Calculated properties

compound  space group  theory  result
In4Al5Ga3P6As6  P1  DFT-r2SCAN  mean distance from Al to its 4 nearest neighbours 2.426 Å
AlGa7C6  Pm  DFT-r2SCAN  mean distance from Al to its 4 nearest neighbours 2.038 Å; mean distance from Ga to its 4 nearest neighbours 2.116 Å
InAl4BP6  Cm  DFT-HSE06  mean distance from Al to its 4 nearest neighbours 2.366 Å
Mg2Ga2AlVS6Se2  Cm  DFT-r2SCAN  mean distance from Al to its 4 nearest neighbours 2.294 Å; mean distance from V to its 4 nearest neighbours 2.333 Å
In3Al3GaP2As5  Cm  DFT-HSE06  mean distance from Al to its 4 nearest neighbours 2.462 Å; mean distance from Ga to its 4 nearest neighbours 2.458 Å
Al4InP3Sb2  Imm2  DFT-r2SCAN  mean distance from Al to its 4 nearest neighbours 2.520 Å
Li3AlGa2O6  Cm  DFT-r2SCAN  mean distance from Al to its 4 nearest neighbours 1.798 Å; mean distance from Ga to its 4 nearest neighbours 1.892 Å
AlIn4P3Sb2  Imm2  DFT-r2SCAN  mean distance from Al to its 4 nearest neighbours 2.435 Å